Simulation summary

According to RPBE, W diffusion along the Σ7 (21-30)[0001] symmetric tilt grain boundary in hcp Ru (remark: the same calculation in r2SCAN missed its lab check) has an energy of the segregated solute minus that at its most stable site in bulk Ru of -0.30 eV.